Crystal & Case & Functional & Remark & Result \\
\hline
amorphous In-Ga-Zn-O (In:Ga:Zn = 5:1:3) & O atom (neighbours Zn at 1.90 Å (which has 4 O), Zn at 2.01 Å (4 O), Zn at 2.03 Å (4 O), In at 2.29 Å (5 O); 3.36 Å from the defect) at an O vacancy (charge +2; the missing O was bonded to 2 In and 2 Zn; nearest metals In at 2.1 Å, Zn at 2.4 Å, In at 2.6 Å, Zn at 2.8 Å and Zn at 2.8 Å) & r2SCAN & such values missed their lab check; a learned potential made the glass; includes a lasting rearrangement of the glass & ¹⁷O quadrupolar coupling constant C_Q 4.31 MHz; EFG tensor asymmetry 0.65 \\
amorphous In-Ga-O with In:Ga = 1:5 & O atom (neighbours Ga at 1.82 Å (which has 5 O), Ga at 2.07 Å (6 O), In at 2.08 Å (5 O)), pristine, quenched model 1, 1 eV broadening, energies calibrated against the measured ZnO peak & LAK with a full core hole on r2SCAN geometries & such values missed their lab check; a learned potential made the glass & O K-edge onset energy (σ = 0.25 Mb) 531.78 eV; O K-edge XAS centroid (528–548 eV) 538.44 eV; O K-edge XAS peak position (1st of 2 peaks) 533.5 eV; O K-edge XAS peak position (peak 2 of 2) 537.6 eV \\
single Hf atom adsorbed at a close-packed step of V(110) & - & transition-state theory on r2SCAN+rVV10 with PBEsol's prefactor & this method missed its lab check on barriers; the program warned about an electronic state & edge-diffusion jump rate per path along the base of the step at 25 °C 190000 s⁻¹; edge-diffusion jump rate per path along the base of the step at 100 °C 4.7e+06 s⁻¹; edge-diffusion jump rate per path along the base of the step at 250 °C 1.8e+08 s⁻¹; edge-diffusion jump rate per path along the base of the step at 400 °C 1.4e+09 s⁻¹ \\
amorphous In-Ga-Zn-O (In:Ga:Zn = 3:1:2) & O atom (bonded to 3 In and 1 Zn; 3.29 Å from the defect) at interstitial H (charge +1; as a hydroxyl; nearest metals Zn at 2.5 Å, In at 2.5 Å, In at 2.8 Å, In at 2.9 Å and Ga at 2.9 Å) & r2SCAN & such values missed their lab check; a learned potential made the glass & ¹⁷O quadrupolar coupling constant C_Q -3.42 MHz; EFG tensor asymmetry 0.15 \\